DFT results

HISS + transition-state theory with a kT/h prefactor run on regular Si-O bond adjacent to the SiO2/Si(001) interface, 0.5 Å into the Si from interface 1, total charge 0, reaction: Si-O + H2 → Si-H + H-O (remark: one path at one site in one model; not checked against measurements) finished: log10(k_f/s⁻¹) with zero-point energy correction at 125 °C = -15.6, log10(k_f/s⁻¹) with zero-point energy correction at 400 °C = -3.7, log10 of the ZPE-corrected reverse rate constant in s⁻¹ at 125 °C = -0.6, log10 of the ZPE-corrected reverse rate constant in s⁻¹ at 400 °C = 5.2
r²SCAN+rVV10 + transition-state theory with a kT/h prefactor run on SiO2/Si0.75Ge0.25(110) strained to Si, Si dangling bond (backed by three Si, a centre of the Pb family) near the interface, 0.7 Å into the Si0.75Ge0.25 from interface 2, total charge 0, reaction: Si-H + H2O → Si-OH + H2 (remark: one path at one site in one model; the bonds that change differ from those named; the reactants have a lower arrangement; not checked against measurements) finished: log10(k_f/s⁻¹) with zero-point energy correction at 125 °C = -1.7, log10(k_f/s⁻¹) with zero-point energy correction at 400 °C = 4.5
r²SCAN+rVV10 + transition-state theory with a kT/h prefactor run on near-interface Si dangling bond (two C and one O back-bonds) at SiO2/3C-SiC(001), 0.7 Å into the 3C-SiC from interface 1, total charge 0, reaction: Si• + H2 → Si-H + H (remark: one path at one site in one model; the same calculation in HSE06 missed its lab check) finished: log10(k_f/s⁻¹) with zero-point energy correction at 125 °C = 5.6, log10(k_f/s⁻¹) with zero-point energy correction at 400 °C = 8.8
r²SCAN + transition-state theory with a kT/h prefactor run on As dangling bond (backed by one Al, one Ga and one In) near the interface of Al2O3 on As-terminated In0.5Ga0.5As(001), 1.1 Å into the In0.5Ga0.5As from interface 1, the upper As-terminated (001) face of In0.5Ga0.5As against Al2O3, total charge 0, reaction: As-H + H2O → As-OH + H2 (remark: one path at one site in one model; an end point may not be fully relaxed; may include a change elsewhere in the stack; more than one step, with one saddle converged; not checked against measurements) finished: log10(k_f/s⁻¹) with zero-point energy correction at 125 °C = -9.3, log10(k_f/s⁻¹) with zero-point energy correction at 400 °C = 0.0
HISS + transition-state theory with a kT/h prefactor run on Si DB with N_2O backbonding near the Si4O5N2/Si(001) interface, 1.9 Å into the amorphous Si4O5N2 from interface 1, total charge 0, reaction: Si-F + H2O → Si-OH + HF (remark: one path at one site in one model; not checked against measurements) finished: log10(k_f/s⁻¹) with zero-point energy correction at 125 °C = -12.1, log10(k_f/s⁻¹) with zero-point energy correction at 400 °C = -1.6, log10 of the ZPE-corrected reverse rate constant in s⁻¹ at 125 °C = -8.7, log10 of the ZPE-corrected reverse rate constant in s⁻¹ at 400 °C = 0.4
RPBE + transition-state theory with a kT/h prefactor run on V_O defect in the interface region of HfSiO4 on Si(001), 2.7 Å into the amorphous HfSiO4 from interface 1, the upper (001) face of Si against HfSiO4, total charge 0, reaction: the O vacancy + H2 → 2 H on its cations (remark: one path at one site in one model; not checked against measurements) finished: log10(k_f/s⁻¹) with zero-point energy correction at 125 °C = 4.1, log10(k_f/s⁻¹) with zero-point energy correction at 400 °C = 8.0
RPBE + transition-state theory with a kT/h prefactor run on regular Al-O bond near the interface of Al2O3 on 4H-SiC(0001), 1.3 Å into the amorphous Al2O3 from interface 1, the Si face, (0001), of 4H-SiC against Al2O3, total charge 0, reaction: Al-O + H2 → Al-H + H-O (remark: one path at one site in one model; the bonds that change differ from those named; not checked against measurements) finished: log10(k_f/s⁻¹) with zero-point energy correction at 125 °C = -0.2, log10(k_f/s⁻¹) with zero-point energy correction at 400 °C = 5.4
HISS + transition-state theory with a kT/h prefactor run on O vacancy near the interface of orthorhombic HfO2(100) on amorphous SiO2, 5.0 Å into the amorphous SiO2 from interface 1, total charge +1, reaction: Si-H-Si → Si-Si + H on a nearby anion (remark: one path at one site in one model; not checked against measurements) finished: log10(k_f/s⁻¹) with zero-point energy correction at 125 °C = -7.2, log10(k_f/s⁻¹) with zero-point energy correction at 400 °C = 1.2
HISS + transition-state theory with a kT/h prefactor run on Ge DB backed by three Ge atoms near the Ge(001)/HfO2 interface, 0.6 Å into the Ge from interface 1, the upper (001) face of Ge against HfO2, total charge 0, reaction: Ge-H → bare Ge + H in a nearby bond (remark: one path at one site in one model; a route with other bond changes is lower; the bonds that change differ from those named; not checked against measurements) finished: log10(k_f/s⁻¹) with zero-point energy correction at 125 °C = -15.0, log10(k_f/s⁻¹) with zero-point energy correction at 400 °C = -3.3, log10 of the ZPE-corrected reverse rate constant in s⁻¹ at 125 °C = 2.6, log10 of the ZPE-corrected reverse rate constant in s⁻¹ at 400 °C = 7.0
HISS + transition-state theory with a kT/h prefactor run on O-vacancy defect near the interface of an amorphous ZrO2 film on amorphous Al2O3, 5.4 Å into the amorphous ZrO2 from interface 1, total charge +2, reaction: H in the O vacancy + H on a nearby anion → the vacancy + H2 (remark: one path at one site in one model; not checked against measurements) finished: log10(k_f/s⁻¹) with zero-point energy correction at 125 °C = 6.8, log10(k_f/s⁻¹) with zero-point energy correction at 400 °C = 9.5, log10 of the ZPE-corrected reverse rate constant in s⁻¹ at 125 °C = 6.2, log10 of the ZPE-corrected reverse rate constant in s⁻¹ at 400 °C = 9.2
HSE06 + transition-state theory with a kT/h prefactor run on DB_In (back bonds to 2 P + 1 O) near the Al2O3/InP interface on the In-terminated (001) face of InP, 0.4 Å into the InP from interface 2, the lower cation-terminated (001) face of InP against Al2O3, total charge +1, reaction: In-H + H in a bond of the channel → bare In + H2 (remark: one path at one site in one model; the bonds that change differ from those named; the reactants have a lower arrangement; not checked against measurements) finished: log10(k_f/s⁻¹) with zero-point energy correction at 125 °C = 5.5, log10(k_f/s⁻¹) with zero-point energy correction at 400 °C = 8.7
r²SCAN + transition-state theory with a kT/h prefactor run on Si DB backed by three Si atoms near the Si(001)/Al2O3 interface, 0.9 Å into the Si from interface 1, the upper (001) face of Si against Al2O3, total charge 0, reaction: Si-H → bare Si + H on a nearby anion (remark: one path at one site in one model; the same calculation in HSE06 missed its lab check) finished: log10(k_f/s⁻¹) with zero-point energy correction at 125 °C = 5.3, log10(k_f/s⁻¹) with zero-point energy correction at 400 °C = 8.7, log10 of the ZPE-corrected reverse rate constant in s⁻¹ at 125 °C = 7.9, log10 of the ZPE-corrected reverse rate constant in s⁻¹ at 400 °C = 10.2
HISS + transition-state theory with a kT/h prefactor run on intact O site in the near-interface region of HfO2 on Si(001), 1.2 Å into the amorphous HfO2 from interface 2, the lower (001) face of Si against HfO2, total charge +1, reaction: H in a bond of the channel → H on the interface's O (remark: one path at one site in one model; the reactants have a lower arrangement; not checked against measurements) finished: log10(k_f/s⁻¹) with zero-point energy correction at 125 °C = -3.1, log10(k_f/s⁻¹) with zero-point energy correction at 400 °C = 3.7
r²SCAN + transition-state theory with a kT/h prefactor run on DB_In (back bonds to 2 As + 1 O) near the HfO2/InAs interface on the In-terminated (001) face of InAs, 0.3 Å into the InAs from interface 1, the upper cation-terminated (001) face of InAs against HfO2, total charge 0, reaction: among the atoms of In• + HF, a step that breaks As-In and F-H and forms As-H (remark: one path at one site in one model; a more direct path may be much lower; not checked against measurements) finished: log10(k_f/s⁻¹) with zero-point energy correction at 125 °C = 9.7, log10(k_f/s⁻¹) with zero-point energy correction at 400 °C = 11.2, log10 of the ZPE-corrected reverse rate constant in s⁻¹ at 125 °C = 3.9, log10 of the ZPE-corrected reverse rate constant in s⁻¹ at 400 °C = 7.8
RPBE + transition-state theory with a kT/h prefactor run on O vacancy near the interface of SiO2 on Si0.5Ge0.5(001) strained to Si, 5.7 Å into the amorphous SiO2 from interface 1, total charge 0, reaction: Si-Si + HF → Si-F + H-Si (remark: one path at one site in one model; the reactants have a lower arrangement; not checked against measurements) finished: log10(k_f/s⁻¹) with zero-point energy correction at 125 °C = -1.6, log10(k_f/s⁻¹) with zero-point energy correction at 400 °C = 4.6
HSE06 + transition-state theory with a kT/h prefactor run on vacant O site near the interface of SiO2 on both polar faces of GaN, 2.8 Å into the amorphous SiO2 from interface 2, the N face, (000-1), of GaN against SiO2, total charge 0, reaction: Si-Si + H2 → Si-H + H-Si (remark: one path at one site in one model; not checked against measurements) finished: log10(k_f/s⁻¹) with zero-point energy correction at 125 °C = -1.9, log10(k_f/s⁻¹) with zero-point energy correction at 400 °C = 4.4, log10 of the ZPE-corrected reverse rate constant in s⁻¹ at 125 °C = -22.0, log10 of the ZPE-corrected reverse rate constant in s⁻¹ at 400 °C = -7.5
HISS + transition-state theory with a kT/h prefactor run on O-vacancy defect near the interface of an amorphous Al2O3 film on amorphous SiO2, 1.2 Å into the amorphous Al2O3 from interface 2, total charge +1, reaction: H in the O vacancy → the vacancy + H on a nearby anion (remark: one path at one site in one model; may include a change elsewhere in the stack; more than one step, with one saddle converged; not checked against measurements) finished: log10(k_f/s⁻¹) with zero-point energy correction at 125 °C = -22.2, log10(k_f/s⁻¹) with zero-point energy correction at 400 °C = -7.6, log10 of the ZPE-corrected reverse rate constant in s⁻¹ at 125 °C = -4.0, log10 of the ZPE-corrected reverse rate constant in s⁻¹ at 400 °C = 3.1
HSE06 + transition-state theory with a kT/h prefactor run on Ge_2Si≡Ge• defect near the interface of SiO2 on unstrained Si0.25Ge0.75(001), 0.5 Å into the Si0.25Ge0.75 from interface 2, total charge 0, reaction: Ge• + HF → Ge-F + H (remark: one path at one site in one model; a route with other bond changes is lower; not checked against measurements) finished: log10(k_f/s⁻¹) with zero-point energy correction at 125 °C = -9.4, log10(k_f/s⁻¹) with zero-point energy correction at 400 °C = 0.0, log10 of the ZPE-corrected reverse rate constant in s⁻¹ at 125 °C = 6.5, log10 of the ZPE-corrected reverse rate constant in s⁻¹ at 400 °C = 9.4
r²SCAN + transition-state theory with a kT/h prefactor run on regular Al–O bond near the interface between amorphous Si3N4 and amorphous Al2O3 on top of it, 1.1 Å into the amorphous Al2O3 from interface 1, total charge 0, reaction: Al-O + H2 → Al-H + H-O (remark: one path at one site in one model; not checked against measurements) finished: log10(k_f/s⁻¹) with zero-point energy correction at 125 °C = -7.3, log10(k_f/s⁻¹) with zero-point energy correction at 400 °C = 1.2, log10 of the ZPE-corrected reverse rate constant in s⁻¹ at 125 °C = 7.5, log10 of the ZPE-corrected reverse rate constant in s⁻¹ at 400 °C = 9.9
HISS + transition-state theory with a kT/h prefactor run on O dangling bond (backed by two Hf) near the interface of amorphous HfO2 on monolayer WS2, 1.5 Å into the amorphous HfO2 from interface 2, total charge 0, reaction: O-H → bare O + H on a nearby anion (remark: one path at one site in one model; not checked against measurements) finished: log10(k_f/s⁻¹) with zero-point energy correction at 125 °C = 7.4, log10(k_f/s⁻¹) with zero-point energy correction at 400 °C = 9.9
r²SCAN + transition-state theory with a kT/h prefactor run on regular aluminum–oxygen bond near the interface of Al2O3 on GaN(0001), 1.1 Å into the amorphous Al2O3 from interface 2, the N face, (000-1), of GaN against Al2O3, total charge 0, reaction: among the atoms of Al-O + HF, a step that breaks Al-O and O-H and forms Al-O and O-H (remark: one path at one site in one model; a more direct path may be much lower; more than one step, with one saddle converged; not checked against measurements) finished: log10(k_f/s⁻¹) with zero-point energy correction at 125 °C = -16.2, log10(k_f/s⁻¹) with zero-point energy correction at 400 °C = -4.1, log10 of the ZPE-corrected reverse rate constant in s⁻¹ at 125 °C = -11.4, log10 of the ZPE-corrected reverse rate constant in s⁻¹ at 400 °C = -1.3
HSE06 + transition-state theory with a kT/h prefactor run on Si2=N• dangling bond near the Si3N4/polar GaN interfaces, 2.7 Å into the amorphous Si3N4 from interface 1, the Ga face, (0001), of GaN against Si3N4, total charge 0, reaction: N-H + H′2 → N-H′ + HH′ (remark: one path at one site in one model; more than one step, with one saddle converged; only one step of a longer route, starting from an intermediate; not checked against measurements) finished: log10(k_f/s⁻¹) with zero-point energy correction at 125 °C = -3.0, log10(k_f/s⁻¹) with zero-point energy correction at 400 °C = 3.7, log10 of the ZPE-corrected reverse rate constant in s⁻¹ at 125 °C = -3.0, log10 of the ZPE-corrected reverse rate constant in s⁻¹ at 400 °C = 3.8
r²SCAN+rVV10 + transition-state theory with a kT/h prefactor run on a regular Al-Sn bond near the interface of amorphous Al2O3 on SnO(001), 0.7 Å into the SnO from interface 1, total charge 0, reaction: Al-Sn + HCl → Al-Cl + H-Sn (remark: one path at one site in one model; not checked against measurements) finished: log10(k_f/s⁻¹) with zero-point energy correction at 125 °C = 0.1, log10(k_f/s⁻¹) with zero-point energy correction at 400 °C = 5.6, log10 of the ZPE-corrected reverse rate constant in s⁻¹ at 125 °C = 5.1, log10 of the ZPE-corrected reverse rate constant in s⁻¹ at 400 °C = 8.5
HSE06+D3(BJ) + transition-state theory with a kT/h prefactor run on an O dangling bond (backed by two Al) near the interface of amorphous Al2O3 on monolayer WSe2, 1.3 Å into the amorphous Al2O3 from interface 1, total charge 0, reaction: O-H + H′2 → O-H′ + HH′ (remark: one path at one site in one model; not checked against measurements) finished: log10(k_f/s⁻¹) with zero-point energy correction at 125 °C = 3.9, log10(k_f/s⁻¹) with zero-point energy correction at 400 °C = 7.8, log10 of the ZPE-corrected reverse rate constant in s⁻¹ at 125 °C = 3.9, log10 of the ZPE-corrected reverse rate constant in s⁻¹ at 400 °C = 7.8